Calculated properties

HfZrW2C4 (space group C2/m) / r²SCAN+SOC (remark: doubtful: it includes the strain energy of another functional's geometry) / E$_f$: -0.53 eV atom⁻¹
HfPtPdCu (space group I$\bar{4}$m2, no. 119) / r2SCAN / E$_f$: -0.80 eV atom⁻¹
Sc$_5$InSb$_2$Te$_4$ (space group P1, no. 1) / SevenNet-l3i5 (machine-learned potential) / E$_f$: -0.97 eV atom⁻¹
BaSrHfSe$_4$ (space group Pm, no. 6) / BEEF-vdW (remark: doubtful: it includes the strain energy of another functional's geometry) / E$_f$: -1.72 eV atom⁻¹